[r²SCAN+rVV10 with HSE06 band edges] film of tetragonal Ga2AsP(112) [zincblende (110)] on orthorhombic CaSO4(001): hole barrier from Ga2AsP into CaSO4 = 3.29 eV, electron barrier from CaSO4 into Ga2AsP = -3.17 eV
[HSE06 hybrid DFT] Sb_As substitutional defect at the interface between Pd(001) and GaAs(001), impurity sheet density 1.56×10¹⁴ cm⁻² (remark: an idealized interface; the same calculation in r2SCAN failed its lab check on Si and Ge): interface segregation energy with respect to a bulk-like site in GaAs = -0.24 eV
[r2SCAN meta-GGA] interface between crystalline Ru3Pt and a-ZrO2, interfacial oxygen 7 nm⁻² (remark: a learned potential made the glass; this method failed its lab check): effective workfunction Φ_eff = 5.849 eV
[r²SCAN+rVV10] orthorhombic Ba5Sb4(001) on top of cubic KCl(100): work of separation per unit area = 0.34 J/m², minimum interfacial distance = 3.19 Å, interfacial dipole = 0.64 eV
[dielectric-dependent PBE0] amorphous Y0.7Ta0.3O1.8 on 4H-SiC (remark: a learned potential made the glass): theoretical band gap of the dielectric = 5.874 eV
[r²SCAN+rVV10] cubic CdTe(110) on top of half-Heusler ThNiSn(110): work of separation per unit area = 1.69 J/m², minimum interfacial distance = 2.69 Å, interfacial dipole = 0.84 eV
[r²SCAN+rVV10] orthorhombic NiSi(011) on top of orthorhombic RuAs2(010) (remark: this method failed a lab check: work of separation): work of separation per unit area = 2.10 J/m²
[r2SCAN meta-GGA] GaN(0001) contacted by MoIr: interface energy = 2.30 J/m²
[r²SCAN+rVV10] Heusler Co2FeSi(110) on top of tetragonal HgCdTe2(100) [zincblende (110)]: minimum interfacial distance = 2.52 Å, interfacial dipole = 0.51 eV
[HSE06 + SOC] Sn0.03125Ge0.96875/ZnSe heterostructure (substrate: Ge(110)) (remark: this method failed a lab check: barrier for electrons): electron barrier from Sn0.03125Ge0.96875 into ZnSe = 0.110 eV
[r²SCAN+rVV10] tetragonal GeO2(100) on top of orthorhombic Ag2SO4(111): work of separation per unit area = 0.36 J/m², minimum interfacial distance = 2.42 Å, interfacial dipole = 0.25 eV
[r2SCAN meta-GGA] TiAl2 on CdS(000-1): interface energy = 0.02 J/m²